Calculated properties

hexagonal lanthana in P-3m1, #164, lanthanum–oxygen divacancy (Vac_La–Vac_O), charge -2, spin 1/2, on the O site with 4 La at a mean 2.39 Å, about Cs symmetry, nucleus: La with 6 O at 2.35 to 2.66 Å, 4.02 Å from the atom with the most spin, mean of 2 alike
functional: PBEsol on HSE06 geometries
remark: the isotropic part lacks core polarization
¹³⁹La isotropic hyperfine coupling constant: 265 MHz
b(¹³⁹La) (A∥ = a_iso + 2b): 24.1 MHz